Computed values

| formula | symmetry | case | method | remark | result |
|---|---|---|---|---|---|
| CuCd5O6 | P31m | - | revTPSS | doubtful | electronic density of states near the Fermi level (within about 0.4 eV) 0.301 states/eV per atom; spin polarization around the Fermi energy -77.47 % |
| Cd2ZnTe3 | P3m1 | - | PBE | - | volume per atom 33.6 Å³ per atom |
| molybdenum triselenide | P2_1/m | - | HSE06 | doubtful: the step to a band edge, which was taken from another method's bands, may not hold here | theoretical electronic band gap 0.53 eV |
| CrAl2N3 | Pmmn | - | PBEsol | not the ground state | volume per atom 8.4 Å³ per atom |
| PdNi | P-6m2 | (10-10) in-plane biaxial strain of +1.5%, no out-of-plane cell relaxation | LDA | - | total magnetic moment per atom 0.53 μB per atom |
| Ba2ZrTaO6 | P4/mmm | - | PBE | - | volume per atom 14.6 Å³ per atom |
| NbSi4CGe4 | R3m | - | MACE-MPA-0 (machine-learned potential) | without LO-TO splitting | ω_max(Γ) 529 1/cm |
| TiMoSSe3 | P3m1 | (0001) in-plane biaxial strain of -2% | PBE+D3(BJ) | - | volume per atom 19.1 Å³ per atom |